DFT results

Crystal	Space group	Case	Theory	Volume [A^3/atom]
Mg5ZnSSe5	R3	-	LDA	24.5
Sr4As2ClBr	P-1	at 1.5 GPa	PBEsol	29.4
RbKNaAuF6	#216	-	r²SCAN	16.0
barium zirconium oxide (Ba4Zr3O10)	#139	-	rigid-ion Morse (force field)	15.7